[HSE] La₂LiPuS₅ [Cmc2₁, No. 36]: calculated band gap = 1.45 eV
[r²SCAN] CuRh₂Sn₄ [R-3m, No. 166]: interband ε2 (0.5 eV) = 47, interband ε2 (0.75 eV) = 40, interband ε2 (1 eV) = 25, interband ε2 (1.25 eV) = 18, interband ε2 (1.5 eV) = 16, interband ε2 (2 eV) = 16
[r2SCAN+U+rVV10 shifted to the HSE06 gap] Br₈CrKPb₂ [P2/m, No. 10]: calculated onset above band gap = 0.16 eV, onset of direct absorption at 10 per μm = 2.97 eV, direct absorption at 589 nm = 0.00 per μm, efficiency of an ideal solar cell 0.5 μm thick by direct absorption = 12.7 %
[r²SCAN] PdPt₂Sr₂ [C2/c, No. 15]: plasma frequency = 2.75 eV, rms Fermi velocity = 4.41 ×10⁵ m/s, resistivity times mean free path = 31.7 ×10⁻¹⁶ Ω m², lowest plasma frequency = 2.26 eV, highest plasma frequency = 3.45 eV, resistivity times mean free path along best axis = 20.5 ×10⁻¹⁶ Ω m²
[r²SCAN] Sc8Fe2Ag [Imm2]: elastic constant (C44) = 14.8 GPa, elastic constant (C55) = 34.2 GPa, elastic constant (C66) = 32.2 GPa
[r²SCAN] Ag₂MgZn₂ [P4/mbm, No. 127]: formation energy = -0.04 eV/atom
[r²SCAN] CuZn₃ [P6₃/mmc, No. 194]: electrons per atom (filled shells, Cu 3d) = 9.8, band centre from the Fermi level (filled shells, Cu 3d) = -3.51 eV, electrons per atom (filled shells, Zn 3d) = 10, band centre from the Fermi level (filled shells, Zn 3d) = -7.92 eV
[r2SCAN+U] Fe₃O₂₄P₆SbV₂ [R3, No. 146]: nearest neighbours (P–O) = 1.50 Å, nearest neighbours (Fe–O) = 1.93 Å, nearest neighbours (Sb–O) = 1.93 Å, nearest neighbours (V–O) = 2.14 Å
[r2SCAN+rVV10] Ba2CdUS6 [C2/m]: electron density of states mass = 36 m_e, effective density of conduction states at 300 K = 5.4e+21 per cm³, distance to the next conduction band = 0.26 eV, hole mass = 1.4 m_e, hole density of states mass = 2.4 m_e, effective density of valence states at 300 K = 9.4e+19 per cm³
[r²SCAN] Ge₂Ir₂Ta [Pnnm, No. 58]: field gradient Vzz (Ta) = -13.8 ×10²¹ V/m², field gradient's asymmetry (Ta) = 0.57, quadrupole coupling size (Ta) = 1055 MHz, highest NQR line (Ta) = 218 MHz
[r2SCAN+rVV10] BrCl [Cmcm, No. 63]: volume = 28.1 Å³/atom
[r²SCAN] CuHfIrRh [Pmmm, No. 47]: unscreened plasma energy of free electrons = 4.37 eV, least unscreened plasma energy over polarisations = 3.43 eV, lowest plasmon = 13.63 eV, sunlight absorbed by an opaque piece = 43 %, daylight through a 10 nm film = 13 %, width of hyperbolic range = 0.00 eV
[r2SCAN+rVV10] C10H8F3NO [P-1]: electron effective mass = 3.60 m_e
[r2SCAN+rVV10] Li2SnGeBr6 [R3]: energy above hull = 24 meV/atom, cohesive energy = 3.05 eV/atom, density = 4.01 g/cm³, formation energy with spin-orbit coupling = -1.083 eV/atom
[r2SCAN+U] CsMoF5 [C2/c]: field gradient Vzz (Cs) = 1.26 ×10²¹ V/m², field gradient's asymmetry (Cs) = 0.21, quadrupole coupling size (Cs) = 0.104 MHz, highest NQR line (Cs) = 0.022 MHz, field gradient Vzz (Mo) = -1.62 ×10²¹ V/m², field gradient's asymmetry (Mo) = 0.29
[r²SCAN] BaPt₂Zn₉ [I4₁/amd, No. 141]: reflectance (450 nm) = 57 %, reflectance (550 nm) = 60 %, reflectance (633 nm) = 65 %, reflectance (650 nm) = 65 %